DFT results

r2SCAN+rVV10 shifted to the HSE06 gap predicts that C3H3N7O3 [P-1, #2] has a direct absorption onset at α = 1 μm⁻¹ of 4.30 eV, a computed optical absorption onset relative to Eg of 0.05 eV, a direct absorption onset at α = 10 μm⁻¹ of 5.23 eV, a direct contribution to the absorption coefficient at 589 nm of 0.00 per μm and a photovoltaic efficiency limit of a 0.5 μm film from direct optical transitions of 0.0 %.

r2SCAN shifted to the HSE06 gap+SOC predicts that Ag2 Cs1 I4 Tl1 [I222, #23] has a direct absorption onset at α = 1 μm⁻¹ of 3.25 eV, a computed optical absorption onset relative to Eg of 0.17 eV, a direct absorption onset at α = 10 μm⁻¹ of 3.50 eV, a direct contribution to the absorption coefficient at 589 nm of 0.00 per μm and a photovoltaic efficiency limit of a 0.5 μm film from direct optical transitions of 2.8 %.

r2SCAN shifted to the HSE06 gap gives Ba1 O7 Pa2 Rb2 [I4/mmm, #139] a direct absorption onset at α = 1 μm⁻¹ of 5.44 eV, a computed optical absorption onset relative to Eg of 0.45 eV, a direct absorption onset at α = 10 μm⁻¹ of 5.98 eV, a direct contribution to the absorption coefficient at 589 nm of 0.00 per μm and a photovoltaic efficiency limit of a 0.5 μm film from direct optical transitions of 0.0 %.

r2SCAN+rVV10 shifted to the HSE06 gap predicts that Cs1 Mn1 Se3 Sm1 [Cmcm, #63] (remark: 4f levels left out) has a direct absorption onset at α = 1 μm⁻¹ of 3.10 eV, a computed optical absorption onset relative to Eg of 0.22 eV, a direct absorption onset at α = 10 μm⁻¹ of 3.20 eV, a direct contribution to the absorption coefficient at 589 nm of 0.00 per μm and a photovoltaic efficiency limit of a 0.5 μm film from direct optical transitions of 3.5 %.